DFT results

With PET-OMAD-S (machine-learned potential), we obtain for PbSi2Ge3 (C222) (+3% biaxial strain in the (010) plane, other dimensions held) an energy relative to the unstrained cell of 16.81 meV/atom and a mean in-plane stress, positive in tension of 3.519 GPa.
With DFT (PBEsol), we obtain for Pb5Se3Te2 (C2/m) (biaxially strained by -2.4% in the (0001) plane) an energy relative to the unstrained cell of 7.721 meV/atom and a mean in-plane stress, positive in tension of -1.730 GPa.
Calculations on Sr2TiN2Br2 (I4/mmm) (+1.6% uniaxial deformation along [001], cell otherwise fixed) with DFT (PBE) yield an energy relative to the unstrained cell of 0.118 meV/atom and a uniaxial stress, positive in tension of 0.101 GPa.
With WC, we obtain for 4H-SiC (biaxially strained by -1.2% in the (0001) plane) an energy relative to the unstrained cell of 6.400 meV/atom and a mean in-plane stress, positive in tension of -7.563 GPa.
With RPBE, we obtain for BaCdSb2 (I4/mmm) (-4.5% biaxial (001) strain at constant perpendicular cell length) an energy relative to the unstrained cell of 44.08 meV/atom and a mean in-plane stress, positive in tension of -5.200 GPa.
Calculations on CoNiGe2 (Pmc21) (biaxially strained by -2% in the (100) plane) with DFT (r2SCAN) yield an energy relative to the unstrained cell of 7.437 meV/atom and a mean in-plane stress, positive in tension of -4.822 GPa.
With DFT (PBEsol), we obtain for CuAu-ordered Ga2PAs (P-4m2) (biaxially strained by +1% in the (100) plane) an energy relative to the unstrained cell of 1.851 meV/atom and a mean in-plane stress, positive in tension of 1.631 GPa.
Calculations on HgS (P63mc) (+2% axial strain in the [11-20] direction) with Stillinger-Weber (force field) yield an energy relative to the unstrained cell of 2.092 meV/atom and a uniaxial stress, positive in tension of 1.340 GPa.